hexagonal titanium diboride (TiB<sub>2</sub>) (space group P6/mmm), carbon interstitial, other low-energy C position, 2 B + 3 Ti coordination, distance to nearest ideal B site 1.61 Å
functional: r2SCAN
vibrational energy ħω of C in the fixed host (lowest of three modes): 80 meV
vibrational energy ħω of C in the fixed host (middle of three modes): 80 meV
vibrational energy ħω of C in the fixed host (highest of three modes): 109 meV